First-principles data

When FeCo<sub>2</sub> (#123) is calculated with r²SCAN, the first-neighbor distance r(Co–Co) is 2.44 Å and the Fe–Co nearest-neighbor distance is 2.44 Å.